DFT results

The reaction Ge2H6(g) → Ge2H5* + H* (dissociative adsorption) at the two atoms of one dimer (bare Ge and bare Ge) on Cl-terminated Ge(001)-(2×1) except at the reaction site (2.56 nm² supercell) was studied in r²SCAN+rVV10, where its length of the new Ge-Ge bond in the product equals 2.44 Å and its length of the new H-Ge bond in the product equals 1.53 Å.